{"compound": "Ti5Si3(0001), Si/Ti-terminated: CO* → C* + O*", "method": "r²SCAN+rVV10//rev-vdW-DF2", "remark": "not checked against measurements; run without spin, with rev-vdW-DF2's change with spin added; the program warned about an electronic state; an adsorbed atom has sunk below the surface", "ΔE of reaction with adsorbates at infinite separation [eV]": -5.23}
{"compound": "bond cleavage in SiHCl3* yielding SiCl3* and H* on the Co/Si-terminated (100) facet of CoSi decorated with Si adatoms at 13.7 nm⁻²", "system": "in-plane cell area 1.17 nm²", "method": "harmonic transition-state theory on RPBE//rev-vdW-DF2", "remark": "may be too fast, as any rise to the separated fragments isn't counted; the reactant is unbound in this method, so this means little", "log10(kf/s⁻¹) at 200 °C": 2.9, "log10(kf/s⁻¹) at 300 °C": 4.6, "log10(kf/s⁻¹) at 400 °C": 5.8}
{"compound": "h-boron nitride", "space_group": "P63/mmc", "system": "vacancy–C defect pair (V_N–C_N), at the measured lattice, charge +1, spin 1/2, about Cs symmetry, nucleus: B with 2 N at 1.43 to 1.44 Å and 1 C at 1.51 Å, 1.51 Å from the atom with the most spin", "method": "HSE06 hybrid DFT", "remark": "in a test radical the isotropic part was over 25% off the all-electron value", "isotropic component of the boron-11 hyperfine interaction [MHz]": -20.2, "b(¹¹B) (A∥ = a + 2b) [MHz]": -1.76}
{"compound": "monoclinic zirconium oxide", "space_group": "P21/c", "system": "Tc replacing Zr (Tc_Zr), charge +2, spin 1/2, about C1 symmetry, nucleus: O with 1 Tc at 1.86 Å and 2 Zr at 2.26 to 2.29 Å, 1.86 Å from the atom with the most spin", "method": "HSE06 hybrid DFT", "¹⁷O HFC principal value Aii (lowest in magnitude) [MHz]": 7.53, "¹⁷O principal hyperfine coupling constant (middle by magnitude) [MHz]": 12.0, "¹⁷O A-tensor eigenvalue of largest magnitude [MHz]": -30.6, "core-polarization contribution to the ¹⁷O isotropic hyperfine coupling constant [MHz]": 7.23}